Computed values

Task: estimate the r²SCAN molecular dynamics result for a recoiling Si atom in SiO2 (α-quartz structure, bonded to 4 O, 180-atom cell at 0 K, kicked about 3° off [11-20], 56° from pointing at a bonded neighbour, on a line that passes 0.3 Å from the Si atom 4.9 Å ahead).
Answer: greatest kinetic energy of any other atom (after a recoil of 32.6 eV) 2.4 eV, greatest kinetic energy of any other atom (after a recoil of 35.7 eV) 2.5 eV, greatest kinetic energy of any other atom (after a recoil of 39.1 eV) 1.2 eV and greatest kinetic energy of any other atom (after a recoil of 42.8 eV) 1.5 eV